DFT results

With rev-vdW-DF2, we obtain for a (010)-oriented film of Ni-Ti compound NiTi (about 10 Å thick, with Pd for the outermost Ni) a work function Φ of 4.77 eV.
Calculations on rock salt zirconium nitride(110) surface [Fm-3m, #225] (11.2 Å film) with PBEsol yield a work function Φ of 2.86 eV. In experiments on ZrN (Fm-3m), the work function is 3.9 eV.
Calculations on the (110) face of Ti-Ag-Cu compound Ti4AgCu [P4/mmm, #123] (4.1 Å film) with optB88-vdW yield a work function Φ of 4.05 eV.
With rVV10, we obtain for ordered Zr0.5Ti0.5Si2(010) surface [Amm2, #38] (7.2 Å film) a work function Φ of 4.54 eV.